Computed values

With HSE06, we obtain for CsNO2 (space group P3121, trigonal) a computed widest gap near the Fermi level of 4.381 eV and a computed gap between filled and empty levels of 4.381 eV.

Calculations on Ti4NiBi2 (space group I4/mcm, tetragonal) with BEEF-vdW yield a density of states within about 0.4 eV of the Fermi level of 1.144 states/eV per atom.

Calculations on the As_Sb defect (9-fold site) in BaPd6Sb4 (space group P-6m2, hexagonal) (1 in 12) with LDA (remark: doubtful: it includes the strain energy of another functional's geometry) yield a substitution energy of 0.4 eV.

Calculations on the neutral V_Rb defect in RbNbAsO5Cl (space group P4/nmm, tetragonal) (36-atom cell) with r2SCAN+rVV10 yield a computed widest gap near the Fermi level of 3.854 eV and a computed gap between filled and empty levels of 0.000 eV.

With WC, we obtain for SrCaSnO4 (space group Cmcm, orthorhombic) a computed band gap of 2.7 eV.

With HSE03, we obtain for the (100) face of GdMn2Si2 (space group I4/mmm, tetragonal) (7.7 Å film) a density of states within about 0.2 eV of the Fermi level of 0.406 states/eV per atom, a spin polarisation near the Fermi level of 31.32 % and a largest spin moment on one atom of 7.305 μB.

With r2SCAN, we obtain for the neutral Os_Li defect (6-fold site) in Li4OsH6 (space group R-3c, rhombohedral) (44-atom cell, from the pure elements) a formation energy of 4.7 eV.

Calculations on the (001) face of GaAlP2 (space group P21/m, monoclinic) (6.4 Å film) with PET-OMAD-S (machine-learned potential) yield a surface energy of 0.9 J/m2.